Ba3CdO4 [Amm2] / HSE06 / V/N 20.1 Å3/atom
K2Li2RhO4 [C2/m] / PBEsol / formation energy from the elements -1.45 eV/atom
bromine [Cmce] / r2SCANh / calculated direct band gap 2.692 eV
36H-silicon carbide [P3m1] / r2SCAN / electron effective mass m* 0.49 m_e [lab value: SiC (α, wurtzite, P63mc): electron mass 0.6 m_e]